{"formula": "AuCuS₄", "sg": "P2₁/m", "xc": "DFT (r2SCAN)", "Vzz(Cu) [×10²¹ V/m²]": -2.74, "(Vxx − Vyy)/Vzz at the Cu site": 0.12, "modulus of the copper nuclear quadrupole coupling e²Qq/h [MHz]": 14.6, "highest nuclear quadrupole resonance frequency of copper [MHz]": 7.32}
{"formula": "SnRu₂LaP", "sg": "P4/nmm", "xc": "DFT (r2SCAN)", "Vzz(La) [×10²¹ V/m²]": 7.35, "(Vxx − Vyy)/Vzz at the La site": 0.00, "modulus of the lanthanum nuclear quadrupole coupling e²Qq/h [MHz]": 36.6, "highest nuclear quadrupole resonance frequency of lanthanum [MHz]": 7.85, "Vzz(Sn) [×10²¹ V/m²]": -12.3, "(Vxx − Vyy)/Vzz at the Sn site": 0.00}
{"formula": "In₂PdTi₃", "sg": "P4/mmm", "xc": "DFT (r2SCAN)", "Vzz(Pd) [×10²¹ V/m²]": -5.85, "(Vxx − Vyy)/Vzz at the Pd site": 0.00, "modulus of the palladium nuclear quadrupole coupling e²Qq/h [MHz]": 93.4, "highest nuclear quadrupole resonance frequency of palladium [MHz]": 28.0, "Vzz(In) [×10²¹ V/m²]": -13.1, "(Vxx − Vyy)/Vzz at the In site": 0.00}
{"formula": "MgSrBaS₃", "sg": "Pnma", "xc": "r²SCAN+rVV10", "Vzz(Ba) [×10²¹ V/m²]": -7.77, "(Vxx − Vyy)/Vzz at the Ba site": 0.78, "modulus of the barium nuclear quadrupole coupling e²Qq/h [MHz]": 44.3, "highest nuclear quadrupole resonance frequency of barium [MHz]": 24.3, "Vzz(Sr) [×10²¹ V/m²]": -2.31, "(Vxx − Vyy)/Vzz at the Sr site": 0.46}